Computed values

Calculations on orthorhombic Pb$_2$SiGe$_3$ in Imm2 (constrained to the Sn$_2$SiGe$_3$ lattice) with DFT (PBEsol) yield a near-Fermi-level density of states (DOS, window half-width ≈ 0.2 eV) of 0.186 states/eV per atom. With r2SCAN meta-GGA, we obtain for Ti2Se in P63/mmc (on the lattice of Hf2Se) a near-Fermi-level density of states (DOS, window half-width ≈ 0.2 eV) of 0.887 states/eV per atom.